Calculated properties

Cu<sub>2</sub>GdO<sub>4</sub> [C2/c, #15] was studied in r2SCAN+DMFT at 600 K, where its magnetic ions' share of the states at the poorer edge of the gap by DMFT, taken as 0 if there is no gap or a wide band sets it equals 7 %.
Within r2SCAN+U+rVV10, MnGeTeO<sub>6</sub> [P312, #149] is found to have a largest atomic moment of 4.32 μB, a magnetisation of 0.00 T and a lead of parallel spins over the best other order of -11 meV per magnetic atom.
MoVY<sub>2</sub>O<sub>6</sub> [R3, #146] was studied in r2SCAN+U, where its bulk modulus equals 163 GPa.
Within r²SCAN, tetragonal SnRhMn<sub>2</sub> is found to have a bulk modulus of 125 GPa.
InNiBaO<sub>4</sub> [P31c, #159] was studied in r2SCAN+U, where its energy of formation equals -1.92 eV per atom.
Within HSE06, Mn<sub>2</sub>Li<sub>2</sub>GeO<sub>5</sub> [Cm, #8] is found to have a theoretical least direct gap of 2.17 eV.
Within r2SCAN+U+rVV10, FeO(OH)·H<sub>2</sub>O [P1, #1] is found to have a bulk modulus of 71 GPa.
Within r²SCAN, ZrLu<sub>2</sub>O<sub>5</sub> [P-1, #2] is found to have a density of 8.27 g/cm³, an energy above competing phases of 52 meV/atom and a cohesive energy of 7.35 eV/atom.
YCu3Ge2 [P6/mmm] was studied in r²SCAN, where its density equals 7.38 g/cm³, its energy above competing phases equals 200 meV/atom, its cohesive energy equals 4.19 eV/atom and its states at Fermi level equals 0.33 per eV per atom.
V<sub>3</sub>Hf<sub>4</sub>Li<sub>2</sub>N<sub>9</sub> [C2/m, #12] was studied in r²SCAN, where its density equals 9.04 g/cm³ and its cohesive energy equals 6.34 eV/atom.
SnThBa<sub>2</sub>O<sub>6</sub> [R-3, #148] was studied in HSE06, where its theoretical least direct gap equals 6.04 eV.
Within r²SCAN, ZrInMgN<sub>3</sub> [R3m, #160] is found to have a theoretical band gap of 1.70 eV.
FeMn<sub>5</sub>Ge<sub>3</sub> [P6<sub>3</sub>/mcm, #193] was studied in r²SCAN, where its density equals 7.32 g/cm³, its energy above competing phases equals 69 meV/atom, its cohesive energy equals 3.71 eV/atom and its states at Fermi level equals 0.59 per eV per atom.
Within r2SCAN+U+rVV10, W<sub>2</sub>NiO<sub>7</sub> [P2/c, #13] is found to have a volume of 11.1 Å³ per atom.
zinc pyrovanadate [P-1, #2] was studied in r²SCAN, where its theoretical band gap equals 2.80 eV.
Ga<sub>3</sub>N<sub>2</sub> [Pm, #6] was studied in r²SCAN, where its energy of formation equals -0.49 eV per atom.
The (201) surface of FeCo2B [Pnma] was studied in r²SCAN, where its surface energy equals 2.63 J/m².
Within r²SCAN, tantalum pentafluoride [I4/m, #87] (ISPIN = 1) is found to have a theoretical least direct gap of 5.76 eV.
Fe<sub>5</sub>O<sub>7</sub> [Cm, #8] was studied in PBEsol+DMFT at 600 K, where its magnetic ions' share of the states at the poorer edge of that gap equals 34 %.
Within r²SCAN, a (2 0 -1)-oriented ordered CoGe<sub>0.5</sub>Si<sub>0.5</sub> surface [P2<sub>1</sub>, #4] (ISPIN = 1) is found to have a surface energy of 1.75 J/m².
Ag2CdSiSeS3 [Cm] was studied in r²SCAN, where its shear modulus equals 16 GPa and its Young's modulus equals 45 GPa.
InAl3Bi4 [P-43m] was studied in r2SCAN+rVV10, where its energy of formation equals 0.01 eV per atom.
a (0 0 1)-oriented TiCoN surface [P4/nmm, #129] was studied in r²SCAN, where its work function equals 3.38 eV.
Within r²SCAN, Zn<sub>4</sub>SiN<sub>4</sub> [P2<sub>1</sub>/m, #11] is found to have a density of 5.54 g/cm³, an energy above competing phases of 26 meV/atom and a cohesive energy of 3.72 eV/atom.
Sn3O5Te [P-62m] was studied in r2SCAN+rVV10, where its energy of formation equals -1.35 eV per atom.
Al<sub>4</sub>Pt<sub>7</sub>Y [I4/mmm, #139] (compare: mixture) was studied in RPBE against the same mixture relaxed again, where its energy in RPBE above the mixture of its competing phases equals 42 meV per atom.
TiC<sub>30</sub>Sb<sub>3</sub>Te<sub>6</sub> [P3, #143] was studied in r²SCAN, where its energy of formation equals -0.07 eV per atom.
CdI2-type cobalt dioxide was studied in r2SCAN+U+rVV10, where its bulk modulus equals 78 GPa.
Within r²SCAN, magnesium cyanamide [C2/m, #12] is found to have an electronic permittivity by r2SCAN of 3.08.
Pd<sub>3</sub>Te<sub>2</sub> [Cmcm, #63] was studied in r²SCAN, where its shear modulus equals 28 GPa and its Young's modulus equals 77 GPa.
Within r²SCAN, Y<sub>5</sub>C<sub>3</sub>P [P2<sub>1</sub>/m, #11] is found to have a density of 4.89 g/cm³, an energy above competing phases of 14 meV/atom, a cohesive energy of 5.95 eV/atom and a states at Fermi level of 0.26 per eV per atom.
ordered Mg<sub>2</sub>Ge<sub>0.25</sub>Si<sub>0.75</sub>O<sub>4</sub> [P-4m2, #115] was studied in r²SCAN, where its shear modulus equals 123 GPa and its Young's modulus equals 303 GPa.